First-principles data

ZnAl₂O₄ spinel [Fd3̄m, cubic], Nb_Al center, 1 in every 8 substituted / PBEsol / calculated widest DOS gap near the Fermi level E_F: 3.279 eV / calculated highest occupied to lowest unoccupied eigenvalue gap: 0.000 eV